1T-LiTiS2 [P-3m1]; r²SCAN (remark: the magnetic order is undecided); magnetic moment per atom 0.2 μB per atom
Swarts reagent (SbF3) [C2/c, no. 15]; HSE06+D3; magnetic moment per atom 0.0 μB per atom
AcTeSe [P4bm, no. 100]; r2SCAN+rVV10; magnetic moment per atom 0.0 μB per atom
MgIrCuSn [F-43m]; r2SCAN+rVV10; magnetic moment per atom 0.0 μB per atom
BaCu2O2 [I41/amd, no. 141]; r²SCAN; magnetic moment per atom 0.0 μB per atom
RbNaZrSe3 [C2/c, no. 15]; r2SCAN+rVV10; magnetic moment per atom 0.0 μB per atom
Cs2TlGaF6 [Fm-3m]; r²SCAN; magnetic moment per atom 0.0 μB per atom
Li5VO2F4 [P-3m1, no. 164]; r2SCAN+U (remark: the magnetic order is undecided); magnetic moment per atom 0.0 μB per atom
LiWIr2 [R3m, no. 160]; r²SCAN; magnetic moment per atom 0.0 μB per atom
HgZnSe2 [P-4m2]; r2SCAN+rVV10; magnetic moment per atom 0.0 μB per atom
Li2CaNH [P3m1, no. 156]; r²SCAN; magnetic moment per atom 0.0 μB per atom
BaIn4P4 [P-3m1, no. 164]; r²SCAN; magnetic moment per atom 0.0 μB per atom
ordered HfSn0.5Ge0.5Te [P-4m2, no. 115]; r2SCAN+rVV10; magnetic moment per atom 0.0 μB per atom
barium tellurite (BaTeO3) [R3m, no. 160]; r²SCAN; magnetic moment per atom 0.0 μB per atom
Zn2GaSbO6 [R3]; r²SCAN; magnetic moment per atom 0.0 μB per atom
LiScIn2Cl6 [Fm-3m, no. 225]; r2SCAN+rVV10; magnetic moment per atom 0.0 μB per atom
Ba3O2Te [Immm]; r²SCAN; magnetic moment per atom 0.0 μB per atom
CaSiH [Cmcm, no. 63]; r²SCAN; magnetic moment per atom 0.0 μB per atom
Rb3BP2 [Immm, no. 71]; r2SCAN+rVV10; magnetic moment per atom 0.0 μB per atom
ScPtZn [I4mm]; r²SCAN; magnetic moment per atom 0.0 μB per atom
molybdic oxide (MoO3) [P21, no. 4]; r2SCAN+rVV10; magnetic moment per atom 0.0 μB per atom
PbBeGeO4 [I-4, no. 82]; GGA-PBEsol; magnetic moment per atom 0.0 μB per atom
ThCr2Si2-type SrCo2Si2; GGA-PBEsol; magnetic moment per atom 0.0 μB per atom